Calculated properties

At the MACE-MPA-0+D3(BJ) (machine-learned potential) level, Hf2N2Se [Immm, No. 71] (remark: without LO-TO splitting) shows a highest Γ-point phonon frequency of 532 cm^-1.
According to vdW-DF2, beta-zirconium monosilicide [Cmcm, No. 63] (remark: doubtful) has an average Fermi velocity of 4.452 10⁵ m/s.
According to r2SCAN, TlPS2Se2 [C2, No. 5] (remark: without LO-TO splitting) has a highest Γ-point phonon frequency of 551 cm^-1.
According to r2SCAN, MoW3 [Immm] has a cell volume per atom of 15.8 Å³/atom.
At the r2SCAN level, Ba2CuAgC [P4/mmm, No. 123] shows a cell volume per atom of 25.9 Å³/atom.
According to MEAM (force field), Pt7Ni2 [P-31m, No. 162] (at 7.5 GPa) has a cell volume per atom of 13.9 Å³/atom.
At the MACE-MPA-0 (machine-learned potential) level, HfScCu [P4/nmm, No. 129] shows a lowest ω_opt(Γ) (< 0 if imaginary) of 78.08 cm^-1.
According to PBEsol, TiRhAg2 [I4/mmm, No. 139] (at 4.5 GPa) has an electronic density of states near the Fermi level (within about 0.2 eV) of 0.409 states/eV per atom and an average Fermi velocity of 4.109 10⁵ m/s.